Formula, Symmetry, Case, experiment, Method, Result
Sn2In3Ni4Sb, "P3m1, #156", -1.2% biaxial strain parallel to (0001), -, WC, density of states N(E) averaged over approximately EF ± 0.2 eV 0.382 states/eV per atom
AgCo2Ta2, "P4/mbm, #127", -, -, r²SCAN+rVV10, density of states N(E) averaged over approximately EF ± 0.2 eV 0.682 states/eV per atom
NiCoNb2Si4, "Pm, #6", -, -, r2SCAN, density of states N(E) averaged over approximately EF ± 0.2 eV 0.395 states/eV per atom
W, "Pm-3n, #223", -, "W (Im-3m): shear modulus 151.4 GPa (single crystal, maximum over crystal directions); W (bcc, Im-3m): Young's modulus 411 GPa", vdW-DF3-opt1, density of states N(E) averaged over approximately EF ± 0.2 eV 0.378 states/eV per atom; G_Hill 137.5 GPa; Young's modulus (Voigt–Reuss–Hill average) 360.1 GPa; elastic constant C11 615.1 GPa; elastic constant C12 165.0 GPa; elastic constant C44 97.73 GPa
SrIrFe, Imma, -, -, AM05, density of states N(E) averaged over approximately EF ± 0.2 eV 0.906 states/eV per atom; electron spin polarization in an energy window around EF -56.92 %; maximum site-projected spin moment 2.622 μB
CuV3Sc2, "R-3m, #166", -, -, PBEsol, density of states N(E) averaged over approximately EF ± 0.2 eV 1.153 states/eV per atom
Ni3Rh5, "I-4m2, #119", lattice parameters set to Co5Ni3 values, -, HSE06, density of states N(E) averaged over approximately EF ± 0.2 eV 0.992 states/eV per atom
La3C2, "R-3m, #166", at 5 GPa, -, SG4, density of states N(E) averaged over approximately EF ± 0.2 eV 0.638 states/eV per atom